## BaCu₂Si₂N in Fmmm
r²SCAN results
density of states within about 0.4 eV of the Fermi level: 0.297 states/eV per atom
highest zone-centre vibration of the computed cell: 943.1 cm⁻¹